We ran rev-vdW-DF2 on SiCl2N(C(CH3)(NCH(CH3)2))(CH(CH3)2) adsorbed on Ni/Si-terminated NiSi(010) (axes b < a < c) and found that its N–Si bond length in the adsorbate is 1.81 Å and its longest Si-Cl bond length in the adsorbate is 2.13 Å. When the reaction SiCl4(g) + H* → SiCl3* + HCl(g) (exchange with a surface group; the two bonds swap partners) at a surface Si atom on H-covered Si(001)-2×1 (2.36 nm² cell) is calculated with transition-state theory on rev-vdW-DF2//r²SCAN+rVV10 (remark: not checked against measurements; another reaction may be faster), the log10 r (r in s⁻¹ per free site), from the gas phase at 1 Torr and 400 °C is -9.5, the log10 r (r in s⁻¹ per free site), from the gas phase at 1 Torr and 600 °C is -6.6, the log10 r (r in s⁻¹ per free site), from the gas phase at 1 Torr and 800 °C is -4.8, the log10 r (r in s⁻¹ per free site), from the gas phase at 1 Torr and 1000 °C is -3.5, the log₁₀ of the first-order rate constant for reaction from the adsorbed state, in s⁻¹, at 400 °C is -0.6 and the log₁₀ of the first-order rate constant for reaction from the adsorbed state, in s⁻¹, at 600 °C is 2.6.